First-principles data

Within r2SCAN meta-GGA, LaGeSb (Cmcm, no. 63) is found to have a net magnetic moment of 0.00 μB/atom.

Within r2SCAN meta-GGA, SrPa2O6 (P63/mcm, no. 193) is found to have a net magnetic moment of 0.00 μB/atom.

Within r2SCAN meta-GGA, double perovskite Sr2LuBiO6 is found to have a net magnetic moment of 0.00 μB/atom.

Within HSE06 hybrid DFT, Li2CdO2 (Fdd2, no. 43) is found to have a net magnetic moment of 0.00 μB/atom.

Pb2MnSiO6 (R3, no. 146) was studied in r²SCAN+U, where its net magnetic moment equals 0.00 μB/atom.

K3NbH6 (P21/c, no. 14) was studied in r2SCAN meta-GGA, where its net magnetic moment equals 0.00 μB/atom.

Within r²SCAN+rVV10, HgAl2Te4 (P21/m, no. 11) is found to have a net magnetic moment of 0.00 μB/atom.

Mn3Cr2I12 (R-3, no. 148) was studied in r²SCAN+U+rVV10, where its net magnetic moment equals 1.24 μB/atom.

Within r2SCAN meta-GGA, Sr2HfTiO6 (P4cc, no. 103) is found to have a net magnetic moment of 0.00 μB/atom.

Within r²SCAN+U, MnB2O4 (I-4, no. 82) is found to have a net magnetic moment of 0.00 μB/atom.

Na7Cr2Cl11 (C2) was studied in r²SCAN+U (remark: the magnetic order is undecided), where its net magnetic moment equals 0.40 μB/atom.

Within r2SCAN meta-GGA, Mn3Ir4 (Cmmm, no. 65) is found to have a net magnetic moment of 0.00 μB/atom.

CsRbNi2I6 (P63/mmc, no. 194) was studied in r²SCAN+rVV10, where its net magnetic moment equals 0.00 μB/atom.

Within r²SCAN+rVV10, K2AsO2(N3) (Ama2, no. 40) is found to have a net magnetic moment of 0.00 μB/atom.

Within r²SCAN+U, Cs2CoFeO6 (Pm, no. 6) is found to have a net magnetic moment of 0.00 μB/atom.

IrB3S3 (R3m) was studied in r2SCAN meta-GGA, where its net magnetic moment equals 0.00 μB/atom.

Within r2SCAN meta-GGA, K2Ti(BO3)2 (R-3m, no. 166) is found to have a net magnetic moment of 0.00 μB/atom.

Ba3AlS4Cl (I4/mcm, no. 140) was studied in GGA-PBE, where its net magnetic moment equals 0.00 μB/atom.

Within r²SCAN+rVV10, CuNiS6 (P2/m) is found to have a net magnetic moment of 0.08 μB/atom.

Within GGA-PBE, Zr2Pt2InSb (I-42d) is found to have a net magnetic moment of 0.00 μB/atom.

Within r²SCAN+rVV10, LiAgF3 (Cc) is found to have a net magnetic moment of 0.00 μB/atom.

Cs2TlBF6 (Fm-3m) was studied in r2SCAN meta-GGA, where its net magnetic moment equals 0.00 μB/atom.

Within optB86b-vdW, AuOCl (Pmmn) is found to have a net magnetic moment of 0.00 μB/atom.

EuMgMo2N4 (P-3m1, no. 164) was studied in r2SCAN meta-GGA (remark: the magnetic order is undecided), where its net magnetic moment equals 0.88 μB/atom.